Computed values

With r2SCAN meta-GGA, we obtain for Ba2MnN3 (space group Cmce, no. 64) a formation energy of -0.8 eV per atom.